Computed values

Q: What does r2SCAN give for Mn₅FeAl₃B₆ in Amm2?
A: The net magnetic moment is 0.00 μB per atom.

Q: What does r2SCAN give for the (20-1) surface of Y5Ni2 in C2/c (no spin)?
A: The surface energy is 1.19 J/m².